Simulation summary

When RuMg2O4 (P4122) is calculated with HSE06, the formation energy is -2.06 eV atom⁻¹.
When Al3PtNi2 (P4/mmm) is calculated with r²SCAN, the formation energy is -0.77 eV atom⁻¹.
We ran r²SCAN on Li2RuO3 (lithium ruthenate) (P21/m) and found that its formation energy is -1.72 eV atom⁻¹.
We ran r²SCAN on Fe7Sc3B2 (R-3m) and found that its formation energy is -0.26 eV atom⁻¹.
We ran r²SCAN on Sc6Te2Se (C2/m) and found that its formation energy is -1.00 eV atom⁻¹.
We ran r²SCAN on RuTi3 (Immm) and found that its formation energy is -0.43 eV atom⁻¹.
When Hf3Pb3SrTeO13 (R3m) (no spin) is calculated with r²SCAN, the formation energy is -2.56 eV atom⁻¹.
When AlZn2Zr2 (Cmmm) is calculated with r²SCAN, the formation energy is -0.43 eV atom⁻¹.
As measured, Cu6Sn5 (C2/c) has a formation enthalpy of -77.4 kJ/mol (η', 298 K). When Cu6Sn5 (C2/c) is calculated with r²SCAN, the formation energy is 0.02 eV atom⁻¹.
When TlAgGd2 (Fm-3m) is calculated with r²SCAN, the formation energy is -0.38 eV atom⁻¹.
We ran r2SCAN+rVV10 on anti-Ruddlesden–Popper Ca4As2O (I4/mmm) and found that its formation energy is -1.98 eV atom⁻¹.
We ran r2SCAN+rVV10 on HgCuTe2 (I-42d) and found that its formation energy is -0.09 eV atom⁻¹.
We ran HSE06 on Nd3LaO6 (R-3) and found that its formation energy is -3.44 eV atom⁻¹.
We ran r²SCAN on Sn7Ti3O20 (Cmmm) and found that its formation energy is -2.28 eV atom⁻¹.
When Zn3P2S8 (P-4n2) is calculated with HSE06, the formation energy is -0.56 eV atom⁻¹.
When Ga2Cu2Te3S (C2) is calculated with r²SCAN, the formation energy is -0.41 eV atom⁻¹.
When InAsTe3 (R3m) is calculated with r2SCAN+rVV10, the formation energy is -0.18 eV atom⁻¹.
When Be2MgSe3 (Cmc21) is calculated with r2SCAN+rVV10, the formation energy is -1.08 eV atom⁻¹.
When PbIn4Co2Zr4 (P2/m) is calculated with r²SCAN, the formation energy is -0.37 eV atom⁻¹.
We ran r²SCAN on CoMg2Sc2 (I4/mmm) and found that its formation energy is -0.19 eV atom⁻¹.
When PtHgTeO6 (P-31c) is calculated with r2SCAN+rVV10, the formation energy is -0.84 eV atom⁻¹.
We ran r2SCAN+rVV10 on Bi8Se3 (R-3m) and found that its formation energy is -0.19 eV atom⁻¹.
We ran r²SCAN on CdLi4O3 (R-3m) and found that its formation energy is -1.80 eV atom⁻¹.
When CuAlTe2 (copper aluminum telluride) (I-42d) is calculated with r²SCAN, the formation energy is -0.42 eV atom⁻¹.
When InSbS4 (P2/m) is calculated with r²SCAN, the formation energy is -0.38 eV atom⁻¹.
We ran r2SCAN+rVV10 on LaCF (C2/m) and found that its formation energy is -2.24 eV atom⁻¹.
We ran r²SCAN on AlIr3Mn2 (Cmmm) and found that its formation energy is -0.64 eV atom⁻¹.
When MgW2O6 (Pmn21) is calculated with r2SCAN+U, the formation energy is -2.27 eV atom⁻¹.
When SnCrRh2 (I4/mmm) is calculated with OFR2, the formation energy is -0.33 eV atom⁻¹.
When ZnRe2O8 (P-3m1) is calculated with rev-vdW-DF2, the formation energy is -1.69 eV atom⁻¹.
When VBiCaO5 (Pbca) is calculated with r2SCAN+U, the formation energy is -2.49 eV atom⁻¹.
When Ti3Si2 (P4/mbm) is calculated with r²SCAN, the formation energy is -0.79 eV atom⁻¹.